Formula & Space group & Case & lab value & Theory & Remark & Result \\
\hline
rocksalt KCl & - & (110) surface plane, 13.3 Å film & KCl (Fm-3m): mean surface energy = 0.11 J/m² (298 K) & PET-OMat-S+D3(BJ) (machine-learned potential) & - & surface energy γ 0.37 J/m^2 \\
hafnium carbide HfC & P6_3mc & - & - & GGA-PBE & - & lattice parameter along the a axis 3.662 Å; lattice constant c 10.87 Å \\
Co & Fd-3m & substitutional Ni (16-fold site), 1 in 24 & - & GGA-PBEsol & - & energy of substitution 0.32 eV \\
titanium ruthenium iridium oxide TiRuIr2O8 & Pmmm & - & - & GGA-PBE & - & lattice parameter along the a axis 3.118 Å; b 6.447 Å; lattice constant c 6.449 Å \\
MgCdTe2 & P3m1 & - & - & PET-OMat-S (machine-learned potential) & - & E_form -0.67 eV atom⁻¹ \\
yttrium aluminum germanide YAlGe & Cmcm & (010) surface plane, 15.5 Å film & - & GGA-PBEsol & - & E_vac − EF 2.60 eV \\
manganese zinc selenide MnZn4Se5 & R3m & (11-20) surface plane, 4.1 Å film & - & r²SCAN & - & electron affinity 3.63 eV \\
TaP & P-6m2 & (11-20) surface, 6.6 Å film & - & RPBE & doubtful: it includes the strain energy of another functional's geometry & surface energy γ 2.38 J/m^2 \\
chalcopyrite CuGaSe2 & I-42d & (110) surface, 7.8 Å film & CuGaSe2 (I-42d): electron affinity = 4 eV & PBE+D3(BJ) & - & electron affinity 3.88 eV \\
nickel cobalt sulfide NiCo2S4 & I4_1/amd & - & - & GGA-PBEsol & - & lattice parameter along the a axis 6.497 Å; lattice constant c 9.205 Å \\
K2TaNbO6 & P4/mmm & Cl substituting for O (next to 2 Ta), 1 in 18 & - & GGA-PBEsol & - & lattice constant c 7.957 Å; avg. dopant–NN distance (2 neighbors) 2.418 Å; volumetric strain based on volume per atom 3.959 % \\
Ge5SiN8 & Pm & In on the Ge site (site 3 of 5), 20% In & - & GGA-PBEsol & doubtful & net spin magnetic moment per cell 0.304 Bohr magnetons; largest atomic spin magnetic moment 0.040 Bohr magnetons \\